Computed values

crystal & symmetry & experiment & theory & result \\
\hline
BaMg$_{2}$Cu$_{4}$Ge$_{2}$ & P4/mmm & - & DFT-PBEsol & density 6.13 g/cm^3; electronic density of states at the Fermi level N(E$_{F}$) 0.30 per eV per atom \\
NaVO$_{3}$ & R3c & NaVO3 (β, metamunirite, Pnma): density 2.877 g/cm³ (synthetic, specific gravity) & DFT-r2SCAN & density 3.78 g/cm^3; energy relative to competing phases 64 meV per atom; cohesive energy of the solid 5.29 eV/atom \\
Ba$_{2}$Pd$_{4}$Sb$_{2}$S & P$\bar{3}$m1 & - & DFT-r2SCAN & density 7.33 g/cm^3; energy relative to competing phases 35 meV per atom; cohesive energy of the solid 4.23 eV/atom; electronic density of states at the Fermi level N(E$_{F}$) 0.39 per eV per atom \\
Mn3GaH & P4mm & - & DFT-r2SCAN & density 6.97 g/cm^3; energy relative to competing phases -38 meV per atom; cohesive energy of the solid 3.14 eV/atom; electronic density of states at the Fermi level N(E$_{F}$) 0.46 per eV per atom \\
TlICl & I4/mmm & - & r2SCAN+rVV10 & density 4.78 g/cm^3; cohesive energy of the solid 2.41 eV/atom \\
Si$_{2}$N$_{3}$H & Cmc2$_{1}$ & - & DFT-r2SCAN & density 2.74 g/cm^3; energy relative to competing phases -20 meV per atom; cohesive energy of the solid 5.43 eV/atom \\
RhPd4InSe & P4/mmm & - & DFT-PBEsol & density 10.78 g/cm^3; electronic density of states at the Fermi level N(E$_{F}$) 0.27 per eV per atom \\
SrGaGe & P$\bar{6}$m2 & - & DFT-r2SCAN & density 5.10 g/cm^3; cohesive energy of the solid 3.47 eV/atom; electronic density of states at the Fermi level N(E$_{F}$) 0.291 per eV per atom \\
K$_{2}$AuScI$_{6}$ & P4/mmm & - & r2SCAN+rVV10 & density 4.53 g/cm^3; energy relative to competing phases 152 meV per atom; cohesive energy of the solid 2.97 eV/atom \\
La$_{2}$NiOsSi$_{6}$ & P4mm & - & r2SCAN+rVV10 & density 6.59 g/cm^3; energy relative to competing phases 17 meV per atom; cohesive energy of the solid 5.77 eV/atom; electronic density of states at the Fermi level N(E$_{F}$) 0.28 per eV per atom \\
Tl$_{2}$PdAs$_{2}$Se$_{6}$ & P$\bar{3}$ & - & r2SCAN+rVV10 & density 6.60 g/cm^3; energy relative to competing phases 19 meV per atom; cohesive energy of the solid 3.14 eV/atom \\
InTaOBr$_{4}$ & C2 & - & r2SCAN+rVV10 & density 5.64 g/cm^3; energy relative to competing phases 19 meV per atom; cohesive energy of the solid 4.23 eV/atom \\